BAs (F-43m) with 6.25% of the As atoms replaced by C (2.3×10²¹ cm⁻³) (periodic array of neutral dopants, at the undoped r2SCAN lattice, no spin-orbit coupling) was studied in TASK on r2SCAN geometries (remark: not checked against measurements), where its number of valence-band holes per acceptor equals 1. Within r2SCAN, an O atom (bonded to 3 Ga; 1.94 Å from the defect) at an O vacancy with one H 4.1 Å away (charge +1; as H on metal; the missing O was bonded to 3 Ga; the metals nearest to the vacant site are Ga at 2.2 Å, Ga at 2.6 Å, Ga at 2.9 Å, Ga at 3.1 Å and Ga at 3.1 Å) in non-crystalline In-Ga oxide of metal composition In:Ga = 1:5 (remark: not checked against measurements; a learned potential made the glass; without the cell's charged background, about 0.2 eV higher per unit of positive charge; with the core hole its sign may differ) is found to have an O 1s binding energy shift in the initial-state approximation, relative to the O mean in the pristine film of 1.02 eV and an O 1s BE shift (initial state only, same atom, defective minus pristine) of 0.66 eV. Within RPBE on r2SCAN geometries, Ir-site Re in amorphous Ir45Ta55 (mean over sites) (remark: the same calculation in r2SCAN missed its lab check; a learned potential made the glass; only 2 sites gave a value; sites were chosen for an easy hop of the host's atom) is found to have a difference in vacancy-mediated diffusion activation energy from Ir self-diffusion, taken as barrier difference less vacancy binding energy of 0.03 eV. Within r2SCAN, a Ga atom (neighbours O at 1.85, 1.85 and 2.03 Å; nearest metal In at 3.17 Å; 3.23 Å from the defect) with the most spin in its sphere at an O vacancy holding one H (charge 0; as H on metal; the missing O was bonded to 2 In and 2 Zn; nearest metals Zn at 1.8 Å, In at 2.1 Å, Zn at 2.5 Å, In at 2.5 Å and Zn at 3.7 Å) in non-crystalline In–Ga–Zn oxide with [In]:[Ga]:[Zn] = 3:1:1 (remark: a learned potential made the glass; it may ionize in a larger cell; this form is never the stable one in HSE06) is found to have a s-channel spin population in the atom's projector augmented-wave sphere of 0.183 electrons, a p component of the local spin magnetization in the PAW sphere of 0.125 electrons and a d contribution to the atomic spin moment inside the PAW sphere of 0.001 electrons. Within r2SCAN-D4/SMD//B3LYP-D4, aqueous-phase HF attack cleaving the Ge–N linkage of the GeF3-NHGe(OH)3 cluster representing an oxidized germanium nitride surface (3 further explicit waters, etchant at 1 mol/L, associative path) (remark: this method missed its lab check) is found to have a Δ‡G at 25 °C (greatest increase from the reactants or any preceding local minimum, counting those off the path) of 54.5 kJ mol⁻¹ and a log10 of the reaction rate per bond in 1/s from the Eyring equation at 25 °C with 1 M etchant of 3.2. Within rev-vdW-DF2, CH3C(O)CHC(CH2)O adsorbed on Al/Cu-terminated θ-CuAl2(101) (remark: this method missed its lab check) is found to have a formation energy relative to CH4(g), H2O(g) and H2(g) of 3.72 eV. Within rev-vdW-DF2 with HSE06 band edges, interstitial Si in Ge4SeS3 (P-1) (an ordered alloy, with the pure elements as reservoirs) (remark: a lower state may be missing; not checked against measurements) is found to have an E_form (EF at midgap) of 1.88 eV and a thermodynamically stable charge state at EF = E_VBM + Eg/2 of 0.00 e. Within optB88-vdW//rev-vdW-DF2, the reaction Al(N(CH3)2)I2* → Al(N(CH3)2)I* + I* on Al/Cu-terminated η2-CuAl(001) (axes b < c < a) (remark: the same calculation in rev-vdW-DF2 missed its lab check) is found to have an Ea from the adsorbed reactant of 0.29 eV and an apparent activation barrier, referenced to the gas-phase reactant of -2.62 eV. Within r2SCAN molecular dynamics, the recoil ejection of SiF from the surface of Si(111) with an on-top Cl monolayer (one per top Si) in which F replaces Cl at an areal density of 2.6 nm⁻² (kick along the outward normal to the group SiF as a whole, which has 3 Si-Si bonds to the surface and whose Si lies 2.06 Å below the highest atom, 1.15 nm² cell at 0 K, one trajectory after a recoil of 7.731 eV) is found to have a peak force opposing SiF ejection of 4.54 eV/Å, an outward z-displacement of SiF at the point of maximum force of 1.03 Å, an angle between the SiF velocity and the surface normal at the moment of escape of 2 °, an E_trans,∥(SiF) on clearing the surface of 0.00 eV, an internal kinetic energy of SiF at the moment of escape of 0.03 eV and a slab kinetic energy at the moment of SiF escape of 0.67 eV. the gas-phase ligand exchange Ir(cod)Cp + AlCl3 → Ir(cod)Cl + AlCpCl2 (cod: 1,5-cyclooctadiene) was studied in PBE0-D3(BJ)//ωB97X-D3(BJ) (remark: not checked against measurements), where its enthalpy of reaction at 298 K equals 145.5 kJ mol⁻¹. Within a mean-field microkinetic model on optB88-vdW//rev-vdW-DF2 (worse than guessing on published processes), thermal ALD of TiSi2 on Si/Ti-terminated C54-TiSi2(131) (axes a < b < c) from Ti(N(CH3)2)2Cl2, then Si2H6 (doses: 10 Pa for 2 s then 100 Pa for 10 s, with 5 s purges) (remark: this model missed its lab check; growth from the precursor alone may be false; the model has no sink for the precursor's carbon, so any that stays limits growth; saturation is unsure, as dense layers rebuild the surface; no growth of TiSi2, with solid C favoured; that may be false, as this functional puts deposition too far uphill; not yet steady) is found to have a net Si gain per ALD cycle at a substrate temperature of 400 °C of 0.25 atoms/nm² and a net Ti gain per ALD cycle at a substrate temperature of 400 °C of 0.13 atoms/nm². Within r2SCAN+rVV10, polar orthorhombic (Pca21) ZrO2 with Ho on 6.25% of the cation sites and compensating vacancies on 1.56% of the O sites (stress-free, one quasi-random Zr30Ho2O63 cell, uniform polarization reversal through the tetragonal structure) is found to have an average relative displacement of anions and cations on polarization reversal of 0.530 Å and an average dynamical charge per anion along the switching path of -1.97 e. A C atom (in C8H24N4Ta; bonded to 3 H and N; one of 8 alike) of reacted Ta(NMe2)5 (split into C8H24N4Ta (on Co and Si) and C2H6N (on Si)) on clean CoSi2(111) with the surface stacking sequence Si/Co/Si (coverage 0.91 per nm²) was studied in r2SCAN ΔSCF on r2SCAN+rVV10 geometries (remark: not checked against measurements; other products may be lower), where its C 1s XPS chemical shift vs. C bonded to 3 H and N in gas-phase Ta[N(CH3)2]5 (adsorbate-free surface work function added) equals -0.03 eV and its initial-state part of the C 1s shift (relative to C bonded to 3 H and N in gaseous Ta(NMe2)5, after adding the adsorbate-free surface's work function) equals 1.94 eV. a short-circuited Ir(111)/Hf0.5Zr0.5O2(111)/Ir(111) capacitor with the film in the ferroelectric Pca2_1 phase (6 cation planes thick, ordered alloy, fcc Ir strained to fit the film, abrupt single-domain model, polarization counted from cubic fluorite, with 1/2 O added for each outermost cation at its top interface, polarized away from the top interface, at the interface that the polarization points away from) was studied in r2SCAN+rVV10 (remark: not checked against measurements), where its areal density of Zr(film)–Ir(electrode) contacts equals 6.6 per nm², its shortest contact distance between film Zr and electrode Ir atoms equals 3.62 Å and its mean interfacial bond length between film Zr and electrode Ir equals 3.65 Å. Within LAK on r2SCAN geometries, an O atom (bonded to 2 Ga and 2 Zn; 3.06 Å from the defect) at interstitial H (charge -1; as H on metal; nearest metals Ga at 1.6 Å, In at 1.9 Å, Zn at 2.7 Å, Zn at 3.0 Å and Ga at 3.2 Å) in non-crystalline In–Ga–Zn oxide with [In]:[Ga]:[Zn] = 2:1:3 (remark: such values missed their lab check; a learned potential made the glass; usually not the lowest form at this charge) is found to have a ¹⁷O C_Q of -2.68 MHz. The reaction H2O(g) → O(surface) + H2(g) on (010)-oriented NiSi (Pnma axes, b shortest) with 14.2 oxygen atoms per square nanometer adsorbed on its previously bare surface (1.13 nm² cell) was studied in rev-vdW-DF2//r2SCAN+rVV10 (remark: not checked against measurements; a rebuilt layer, which a real surface needn't reach; the starting surface has a lower form), where its mean differential reaction energy over the range from zero to this coverage equals -1.49 eV. Rh thermal ALD on Rh(100) with Rh(C2H4)2(acac) as precursor and N2H4 as co-reactant (doses: 10 Pa for 2 s then 100 Pa for 10 s, with 5 s purges, acac: acetylacetonate) was studied in a mean-field microkinetic model on r2SCAN+rVV10//rev-vdW-DF2 (worse than guessing on published processes) (remark: this model missed its lab check; the model has no sink for the precursor's carbon, so any that stays limits growth; no growth of Rh; that may be false, as this functional puts deposition too far uphill), where its net Rh gain per ALD cycle at a substrate temperature of 400 °C equals 0.14 atoms/nm². Within HSE06, a near-interfacial H_i defect in a heterostructure of a-Al2O3 on bixbyite In2O3(001) (0.9 Å into the bixbyite In2O3 from interface 1, bonded to 1 O at charge +1, bonded to 1 Al + 1 In at charge -1) (remark: one site in one model; one charge is only metastable; includes a wider rearrangement of the stack; its depth differs with its charge; this method missed its lab check; includes rebonding) is found to have a vertical level above valence band of bixbyite In2O3 (charge 0 to +1) of 0.39 eV, an E_rel (q: 0 → +1, after the vertical transition) of 5.92 eV and an offset ΔQ of the potential energy minima in the configuration coordinate diagram, +1/0 of 17.1 amu^½ Å. An In atom (bonded to 5 O; 3.93 Å from the defect) at interstitial H (charge -1; as a hydroxyl; nearest metals In at 2.5 Å, In at 2.6 Å, In at 2.8 Å, In at 3.0 Å and In at 3.3 Å) in amorphous In-Ga oxide (In:Ga = 3:1) was studied in HSE06 on r2SCAN geometries (remark: such values missed their lab check, which had only other elements; a learned potential made the glass; it may ionize in a larger cell; metals trap two of the electrons, and in HSE06 such forms are almost never as stable as charge +1), where its quadrupole coupling constant C_Q of ¹¹⁵In equals -158 MHz. an S vacancy with added H near the interface of amorphous Al2O3 on monolayer MoS2 (1.5 Å into the monolayer MoS2 from interface 1) was studied in r2SCAN+rVV10 (remark: one site in one model; the passivant doesn't stay bonded at the defect; its depth differs with its charge; not checked against measurements), where its atomic H binding energy (positive if bound), EF at the VBM of single-layer MoS2 equals 3.34 eV. The reaction HCl(g) → HCl(surface, split or whole) on initially bare rutile GeO2(110), after adsorbing 3.7 HCl per nm² (1.07 nm² cell) was studied in RPBE//r2SCAN+rVV10 (remark: not checked against measurements; sensitive to the slab's thickness), where its mean differential reaction energy over the range from zero to this coverage equals -0.68 eV and its mean reaction energy between 2.8 nm⁻² and this coverage equals -0.03 eV. Within HSE06 on r2SCAN geometries, a Zn atom (bonded to 4 O; 3.14 Å from the defect) at interstitial H (charge -1; as a hydroxyl; nearest metals Ga at 2.5 Å, Zn at 2.5 Å, In at 3.0 Å, In at 3.0 Å and Ga at 3.0 Å) in non-crystalline In–Ga–Zn oxide with [In]:[Ga]:[Zn] = 1:3:6 (remark: such values missed their lab check; a learned potential made the glass; it may ionize in a larger cell; metals trap two of the electrons, and in HSE06 such forms are almost never as stable as charge +1) is found to have a ⁶⁷Zn quadrupolar coupling constant C_Q of 13.1 MHz. Within r2SCAN + one-dimensional multiphonon theory with HSE06 coupling, Re on the Ti site (Re_{Ti}) in tetragonal SrTiO3 (I4/mcm, #140) (net spin 0 μB at charge +3 and 1 μB at charge +2) (remark: the carrier changes its orbital on the way; depends on the cell's size; may include a distortion of the host itself; depends on where the coupling is taken; such values missed their lab check badly, and real capture can be far faster) is found to have a direct MPE hole capture cross section at 300 K (initial charge +2) of 4.7e-19 cm². Within RPBE//rev-vdW-DF2, the decomposition of CH3CCHC* to CH2CCHC* and H* on the Sc/Si-terminated (010) surface of ScSi indexed with c < a < b (remark: not checked against measurements) is found to have a ΔE of reaction with adsorbates at infinite separation of 0.54 eV.